compound, system, method, remark, r(I_ads–Si_surf) [Å], height relative to the topmost heavy atom of the surface before adsorption [Å]
bare Si(100) p(2×2) surface with tilted dimers, "I atom (bonded to Si of the surface) of reacted SiH2I2 (split into H2ISi (on Si) and I (on Si)), coverage = 0.85/nm2", r2SCAN+rVV10, other products may be lower, 2.49, 2.0